DFT results

Within r2SCAN with HSE06 band edges, an O(i) center in Nb9O21(PO4) (I-4, no. 82) (in the growth that favours it most) (remark: By its imaginary polar vibration the perfect crystal would distort at 0 K, and these numbers are for the undistorted form) is found to have a defect formation energy at mid-gap of 2.26 eV. Within r2SCAN+rVV10, P4/nmm ThOTe(001) on P-62m CaAgP(10-10) is found to have an ideal work of separation of 0.76 J m-2 and a shortest nearest-neighbor distance across the interface of 2.77 angstrom. Within r2SCAN meta-GGA, Ir-193 Moessbauer spectrometry of Mg2Ir2PdZn5 (P4/mbm, no. 127) is found to have a quadrupolar splitting for Ir of -1.49 mm/s, an electric field gradient (EFG) Vzz at iridium nuclei of -9.37 ×10²¹ V/m² and a ηQ(Ir) of 0.43. Within r2SCAN meta-GGA, AgCuAl2Se4 (I-42m, no. 121) (remark: signs depend on the cell's orientation) is found to have an electronic part of the linear electro-optic coefficient r63 of -0.42 pm/V and an electronic part of the linear electro-optic coefficient r41 of -0.40 pm/V. Y2MgCo (P4/mmm) was studied in r2SCAN with spin–orbit coupling, where its orbital moment of Y for c-axis magnetisation equals -0.005 μB and its orbital magnetic moment of yttrium with spins along the a axis equals -0.006 μB. weberite-type Ag2Te2O7 was studied in HSE06 with spin–orbit coupling (remark: The holes are so heavy that they may hop rather than move in bands, which the calculation assumes), where its undoped electrical conductivity over relaxation time along the a axis at 600 K equals 0.026 ×10¹⁸ per Ω m s and its intrinsic b-axis conductivity per unit relaxation time (σb/τ) at T = 900 K equals 0.43 ×10¹⁸ per Ω m s. Within r2SCAN shifted to the HSE06 gap, Ac2CuOsO8 (P-1) is found to have an α at 589 nm (direct transitions only) of 14 per μm. K2MgRh2O6 (R-3, no. 148) was studied in r2SCAN meta-GGA, where its spin-wave stiffness coefficient equals 138 meV Å² and its A_exch equals 0.75 pJ/m.